First-principles data

According to r²SCAN, ScTa63N64 (Fm-3m) has a theoretical band gap of 0.00 eV.
According to r²SCAN, Sc4SiTe3 (P2/c) has a bulk modulus of 67 GPa.
According to r²SCAN, Sr6Ge5N2 (Pmmn) has a net moment of 0.00 μB/atom.
At the r²SCAN level, Sr8Al11MoO24Se2 (P1) shows a bulk modulus of 76 GPa.
According to r2SCAN0, Y8Sc7O20(AsO4) (P-1) (no spin) has an energy of formation of -3.71 eV/atom.
According to r2SCAN+rVV10, AuSbTe (C2/c) has a density of 9.09 g/cm³, an energy above competing phases of -35 meV/atom and a cohesive energy of 3.16 eV/atom.
At the HSE level, BaSm2PtO5 (P4/mbm) (remark: 4f levels left out) shows a theoretical least direct gap of 4.01 eV.
According to r²SCAN, WCu3Si8P12 (P1) has a net moment of 0.00 μB/atom.
At the r²SCAN level, the (110) chalcopyrite CuGaSe2 surface shows an ionization energy of 5.28 eV.
According to r2SCAN+U, the (30-32) surface of LiNiBO3 (P-6) (remark: may be polar) has a surface energy of 1.18 J/m2.
According to r²SCAN, V6IrGe (Pm-3) has a volume of 13.4 Å³/atom.
At the r2SCANh level, Mn2GaSbO6 (R3) shows a net moment of 0.00 μB/atom.
At the r2SCAN+D4 level, the (01-18) surface of Ge3Te4 (R-3m) shows a surface energy of 0.29 J/m2.
According to r²SCAN, Y3C2 (P-3m1) has a shear modulus of 29 GPa and a Young's modulus of 74 GPa.
According to r²SCAN, NiFeV4O12 (C2) has a theoretical band gap of 0.13 eV.
At the r²SCAN level, Hf2Al3 (Fdd2) shows a bulk modulus of 122 GPa.
According to r²SCAN, the (100) surface of PrY7V8O32 (I-4) has a surface energy of 1.36 J/m2.
According to GGA-PBEsol, AlB2-type VB2 has a density of 5.24 g/cm³, an energy above competing phases of -69 meV/atom and a states at Fermi level of 0.40 per eV per atom. In the lab, it shows a density of 5.07 g/cm³ (hexagonal, theoretical density).
At the r2SCAN+rVV10 level, the (11-1) VSe2I2 surface (C2/m) shows a surface energy of 0.20 J/m2.
At the r²SCAN level, La2W3O12 (Pbcn) shows a volume of 24.0 Å³/atom.
At the r2SCAN+rVV10 level, the (001) surface of Y2ThN (Immm) shows a surface energy of 1.20 J/m2.
According to the study of doping limits (r2SCAN, against HSE06's band edges), LaZrSbO6 (P312) has a n-type doping limit below the conduction-band bottom of 1.22 eV, a p-type doping limit above the valence-band top of 3.26 eV and a lower doping limit of 1.22 eV.
According to the study of doping limits (r2SCAN+rVV10, against HSE06's band edges), chalcopyrite MgSiP2 (I-42d) has a n-type doping limit below the conduction-band bottom of -0.46 eV, a p-type doping limit above the valence-band top of 0.30 eV and a higher doping limit of 0.30 eV.
At the r²SCAN level, Ba2MnZn2As2O2 (I4/mmm) shows a density of 6.13 g/cm³, an energy above competing phases of 6 meV/atom, a cohesive energy of 3.96 eV/atom and a states at Fermi level of 0.05 per eV per atom.